First-principles data

Calculations on the first transition state in the aqueous cleavage of the Si-P bond of Si(OH)3-PH2 (a cluster model of phosphorus-doped silicon) by HF2⁻ (3 further explicit waters, etchant at 1 mol/L, associative path; at this point: Si-F forms) with ωB97M-V/SMD//B3LYP-D4 yield a WBI of the Si–P bond to the leaving group of 0.90, a net atomic charge of the silicon centre from intrinsic atomic orbitals of 1.62 e, an IAO charge on the leaving P of -0.19 e and a Wiberg bond order of the Si–F bond being formed of 0.20.
Calculations on Pd migration by the vacancy mechanism in Ni (Fm-3m) (path: the lowest for long-range travel, on Ni's site, paired with a vacancy of Ni) with RPBE (remark: a rival form or path lies close; this method missed its lab check) yield a minimum eigenvalue of ΔPij = Pij(saddle) − ⟨Pij(ground state)⟩, averaged over orientations, P being the elastic dipole tensor (positive for expansion) of -3.8 eV, a ΔP2 (ΔP1 ≤ ΔP2 ≤ ΔP3), principal values of the saddle-point elastic dipole minus the orientation-averaged ground-state dipole, positive = expansive of 1.4 eV and a max. principal value of the migration dipole tensor, transition state minus orientational average of the ground state (> 0 for expansion) of 7.0 eV.
With r2SCAN on HSE06 geometries, we obtain for C on O's site next to F on O's site in HfO2 (Pca21) (charge 0, spin 1/2, on the O site with 3 Hf at a mean 2.10 Å and the O site with 4 Hf at a mean 2.18 Å, about C1 symmetry, nucleus: C with 4 Hf at 2.14 to 2.23 Å, part of the defect and with the most spin) (remark: this charge is never the stable one; the electron may be partly the host's own; in a test radical the isotropic part was over 25% off the all-electron value) a ¹³C isotropic hyperfine parameter a_iso of 81.3 MHz and an axial component b of the carbon-13 hyperfine tensor (A∥ = a + 2b) of 60.2 MHz.
With harmonic transition-state theory on optB88-vdW//rev-vdW-DF2, we obtain for the reaction Ru(Me-amd)2(CO)2* → Ru(Me-amd)(CO)2* + Me-amd* on Ru(0001) precovered with 5.0 CH3 per nm² (1.59 nm² cell, Me-amd: N,N'-dimethylacetamidinate) (remark: the same calculation in rev-vdW-DF2 missed its lab check on clean surfaces' barriers; DFT didn't follow the whole path; may be too fast, as any rise to the separated fragments isn't counted) a log10 kf(200 °C) in s⁻¹ of 7.6, a log10 kf(300 °C) in s⁻¹ of 8.6 and a log10 kf(400 °C) in s⁻¹ of 9.3.
Calculations on a Zn atom (bonded to 4 O; 3.89 Å from the defect) at an O vacancy holding two H (charge 0; as two H on metals; the missing O was bonded to 2 Ga and 1 Zn; nearest metals Ga at 1.8 Å, Zn at 2.0 Å, Ga at 2.8 Å, Zn at 3.2 Å and Zn at 3.3 Å) in Ga-Zn-O in the amorphous phase (Ga:Zn at. ratio 1:5) with r2SCAN (remark: not checked against measurements; a learned potential made the glass; includes a lasting rearrangement of the glass; with the core hole its sign may differ) yield an initial-state Zn 1s binding energy relative to the average for zinc in the defect-free film of 0.15 eV and an initial-state Zn 1s core-level binding energy shift relative to the same atom in the defect-free structure of -0.08 eV.
Calculations on S on O's site in β-Ga2O3 (C2/m) (threefold (two octahedral Ga neighbors) O site, charge +2, S relaxed off the site) with HSE06 yield a smallest eigenvalue of the on-site force-constant matrix of S of 10.4 eV/Å², an on-site force constant of S along the intermediate principal axis of 20.2 eV/Å² and an on-site force constant of S along the stiffest direction of 27.8 eV/Å².
Calculations on Pca21 Al:ZrO2 (12.5% Al on the cation sublattice, 3.12% compensating V_O on the O sublattice, dopants filling adjacent (001) cation planes in sequence) (crossing pathway (O through the cation planes, via Pbcm), uniform ferroelectric switching in a Zr28Al4O62 supercell at zero stress) with r2SCAN (remark: the same calculation in r2SCAN+rVV10 missed its lab check; the polar phase is strongly distorted; real films switch at far lower fields) yield an intrinsic Ec from the steepest slope of the path (forward) of 15.5 MV/cm and an Ec,int from the path's maximum slope, backward direction of 15.5 MV/cm.
Calculations on the Ge_Zr–Ta_Zr pair in m-zirconia (net charge -1 e) with r2SCAN (remark: such values missed their lab check, which had only other elements) yield a Zr 3d EB(defective) − EB(pristine) in the initial-state picture for an atom 4.1 Å from the defect centre of -0.28 eV, an initial-state Zr 3d core-level binding-energy shift relative to the perfect crystal, averaged over 2 atoms 4.6 Å from the defect center of -0.16 eV and an initial-state Zr 3d core-level binding-energy shift relative to the perfect crystal, averaged over 2 atoms 5.2 Å from the defect center of -0.28 eV.
With r2SCAN, we obtain for Mn_Al in aluminum nitride (AlN) (spin magnetic moments of 3 and 4 μB in charge states +1 and 0, respectively) a generalised configuration coordinate offset ΔQ between the +1 and 0 charge states of 0.99 amu^½ Å and a largest shift in atomic position between the relaxed +1 and 0 charge states of 0.13 Å.
With r2SCAN+rVV10 with HSE06 band edges, we obtain for Pb on Cd's site in wurtzite CdS (P63mc) (remark: a further charge may be stable) a highest stable charge state of 2 e and a lower end of the stable charge-state range of 0.00 e.
With PBEsol, we obtain for H diffusion along the Σ17 (530)[001] symmetric tilt grain boundary in bcc Mo (remark: the same calculation in r2SCAN missed its lab check) an energy of the segregated solute minus that at its most stable site in bulk Mo of -0.85 eV.
With rev-vdW-DF2, we obtain for the reaction Rh(MeCp)(chd)* → Rh(cyclo[CH2CHCHCHCHCH])(MeCp)* + H* on Rh(100) (chd: 1,3-cyclohexadiene) (remark: this method puts whole depositions too far uphill; an adsorbed state has a lower form, perhaps behind a barrier; a bond is so stretched that an adsorbate may be little more than its pieces) a surface reaction energy ΔE, each adsorbate in its own cell of -3.05 eV.